Simulation summary

compound; space group; case; theory; remark; result
Cs₂UI₆; P3̄m1; -; HSEsol; -; computed band-gap energy 2.49 eV
Ti2Ru5; R-3m; -; PET-OMAD-S (machine-learned potential); -; minimum optical phonon frequency ω_min at the Γ point (imaginary modes negative) -68.91 cm-1
AlGa₃Te₃Se; Cm; -; HSE06+D3; -; "shortest Ga nearest-neighbour distance 2.442 angstrom; longest center-to-vertex distance in the Ga coordination polyhedron 2.646 angstrom"
CdPbF₆; R3̄; -; PBEsol; -; ΔEf -1.85 eV atom⁻¹
MgIrAgIn; P4̄3m; -; MS-PBEl; -; density of states within about 0.4 eV of the Fermi energy 0.357 states/eV per atom
SnTe2; P-6m2; -; r2SCAN-L; doubtful: it includes the strain energy of another functional's geometry; ΔEf -0.02 eV atom⁻¹
Co2CuPtRu2Si6; Pm; -; r²SCAN; -; density of states within about 0.4 eV of the Fermi energy 0.438 states/eV per atom
COSe; R3m; in the unit cell of COS; rev-vdW-DF2; -; "Hill shear modulus 7.17 GPa; Young's modulus E in the Hill approximation 18.27 GPa; elastic constant C11 19.48 GPa; elastic constant C12 7.92 GPa; elastic constant C13 3.13 GPa"
C14H14N4O4; P-1; at 1 GPa; LDA; -; computed band-gap energy 1.43 eV
SrIrNi; Imma; -; r²SCAN; -; longest center-to-vertex distance in the Ni coordination polyhedron 2.686 angstrom
Pt₃Ag₅; R3̄m; -; EAM (force field); -; "Hill shear modulus 52.04 GPa; Young's modulus E in the Hill approximation 141.8 GPa; elastic constant C11 277.1 GPa; elastic constant C12 148.3 GPa; elastic constant C13 121.3 GPa; elastic constant C33 224.3 GPa"
Sc2GeSe4; Fd-3m; -; SevenNet-0 (machine-learned potential); -; "isotropic aggregate VP 3.426 km s⁻¹; shear sound speed (polycrystalline) 1.227 km s⁻¹; Debye temperature from elastic wave velocities 139.1 K"
Mg₂PbS₃; P3̄m1; -; SCAN; doubtful: it includes the strain energy of another functional's geometry; ΔEf -1.27 eV atom⁻¹
InGa₂AlP₂N₂; P2; uniaxial [010] strain of +2%, laterally clamped; AM05; -; density of states within about 0.2 eV of the Fermi energy 0.082 states/eV per atom
YCr₂Ge₂; I4/mmm; -; AM05; -; total magnetic moment per atom 0.00 μB/atom
VRuCoNi; Pmmm; -; mBEEF; doubtful: it includes the strain energy of another functional's geometry; ΔEf -0.23 eV atom⁻¹
K₃Na₂AuO₂Te; P4̄m2; under biaxial strain of -1% in the (001) plane; r²SCAN; -; conduction-band effective mass 1.03 m0
Ni₆AlTe₂; I4mm; -; r²SCAN; -; density of states within about 0.2 eV of the Fermi energy 0.588 states/eV per atom
C₄H₅N₃Se₅; P1̄; -; HSE06+D3(BJ); -; computed direct band gap 1.942 eV
AuCu₂Ag; P4/mmm; -; PBEsol; -; atomic volume 14.1 Å³/atom
PbCdSe₂; Amm2; -; r2SCAN+rVV10; -; atomic volume 26.4 Å³/atom
HfZr₂PdNi₃Sb₄; Pm; under biaxial strain of -0.8% in the (001) plane; r2SCAN-L; -; density of states within about 0.4 eV of the Fermi energy 0.473 states/eV per atom
Lu₅Cu₄Al; P4/mmm; -; r²SCAN; -; ΔEf -0.32 eV atom⁻¹
C₂₀H₂₀F₆O₄PS₁₂; P1̄; pressurized to 1.5 GPa; OFR2; -; density of states within about 0.4 eV of the Fermi energy 0.064 states/eV per atom
NaAlGeSe4; I-4; -; HSEsol; -; conduction-band effective mass 0.56 m0
CdSiN₂; I4̄2d; (001) biaxial strain, ε∥ = +2.4%, ε⊥ = 0; PET-MAD-S 1.6 (machine-learned potential); -; "strain energy per atom 17.64 meV atom⁻¹; mean in-plane stress (negative in compression) 9.519 GPa"
Cu₁₀AlPt; P6̄2m; -; r²SCAN; -; density of states within about 0.4 eV of the Fermi energy 0.341 states/eV per atom
Cd₄Te₃S; Amm2; -; HSE06; -; "theoretical density 5.224 g cm⁻³; mean nearest-neighbour distance 2.705 angstrom; lattice parameter along the a axis 4.538 angstrom; b-axis lattice constant 11.20 angstrom; c-axis length 10.81 angstrom; mean bond length between the Cd site and its 4 nearest neighbours 2.777 angstrom"
carbon tetrafluoride phase II; -; pressurized to 1 GPa; r2SCAN+D4; -; computed direct band gap 10.78 eV
CdLa₂MnO₆; R3̄; -; MACE-MPA-0+D3(BJ) (machine-learned potential); -; incompressibility 141 GPa
MgHg3S4; R3m; +2.4% biaxial strain in the (0001) plane; MS0; -; computed band-gap energy 0.21 eV
Rb₂CaSe₂O₈; R3̄m; under biaxial strain of -2.25% in the (0001) plane; r²SCAN; -; atomic volume 15.2 Å³/atom